With HSE06 hybrid DFT, we obtain for TaNiTe2 (space group Pmna) (r2SCAN structure, axes c < b < a) (remark: without dispersion, so weakly bound layers or chains may lie too far apart) a specific Sharvin conductance, (111) plane of 0.221 ×10¹⁵ S/m².